Calculated properties

With PET-OMat-S (machine-learned potential), we obtain for HfIrGa5 (P4/mmm, No. 123) an isotropic shear modulus μ (Hill approximation) of 44.71 GPa, a VRH Young's modulus of 118.6 GPa, a single-crystal elastic constant C11 of 181.1 GPa, a single-crystal elastic constant C12 of 61.13 GPa, a single-crystal elastic constant C13 of 88.76 GPa and a single-crystal elastic constant C33 of 187.4 GPa. Calculations on RhIn2 (Fm-3m, No. 225) with HSE06 yield a bulk modulus B of 105 GPa. Calculations on SrMg2O3 (Immm, No. 71) with PET-OMAD-S (machine-learned potential) yield an isotropic shear modulus μ (Hill approximation) of 72.03 GPa, a VRH Young's modulus of 179.8 GPa, an isotropic Poisson ratio (VRH) of 0.248, a polycrystalline longitudinal sound velocity of 7.163 km s⁻¹, a S-wave velocity of the polycrystalline material of 4.146 km s⁻¹ and an elastic Debye temperature θD of 595.7 K. With r2SCAN, we obtain for Sc2As (P4/nmm, No. 129) an atomic volume of 19.8 Å^3/atom.